DFT results

Task: estimate the rev-vdW-DF2 result for cyclo[CH2CH2CH2CH2CH2]* ⟶ cyclo[CH2CH2CH2CH2CH]* + H* on CoSi2(111) with Si termination.
Answer: C-H distance in the transition state (breaking bond) 1.50 Å, magnitude of the transition state's imaginary frequency (rigid slab) 1154 cm-1, net Bader charge on the adsorbate in the transition state -0.29 e and zero-point correction to the forward barrier -0.16 eV

Q: What does rev-vdW-DF2 give for the reaction Ru(CH2CHCHCH2)(PhEt)* → Ru(CH2CHCCH2)(PhEt)* + H* on Ru(10-15) (PhEt: ethylbenzene)?
A: The C-H distance in the transition state (breaking bond) is 1.62 Å, the magnitude of the transition state's imaginary frequency (rigid slab) is 858 cm-1, the net Bader charge on the adsorbate in the transition state is -0.66 e and the zero-point correction to the forward barrier is -0.16 eV.